First-principles data

[HSE] oxygen vacancy with 2 incorporated fluorine atoms near the interface of monoclinic HfO2(001) on amorphous SiO2, 2.0 Å into the amorphous SiO2 from interface 1 (remark: one site in one model; not checked against measurements): binding energy (positive if bound) relative to 2 free F atoms (Fermi level at the VBM of monoclinic HfO2) = 3.49 eV, binding energy (positive if bound) relative to 2 free F atoms (Fermi level at mid-gap of monoclinic HfO2) = 9.18 eV
[HSE] oxygen interstitial near the heterointerface of an amorphous HfO2 film on amorphous InGaZn4O7, 4.0 Å into the amorphous InGaZn4O7 from interface 2, bonded to 1 O at charge +2, bonded to 4 Zn at charge -2 (remark: one site in one model; a metastable level; this method missed its lab check): -1/-2 CTL referenced to the VBM of amorphous InGaZn4O7 = 1.47 eV, EC − Et (-1/-2, a-InGaZn4O7) = 1.01 eV, -1/-2 CTL referenced to the VBM of amorphous HfO2 = 1.49 eV, EC − Et (-1/-2, a-HfO2) = 4.06 eV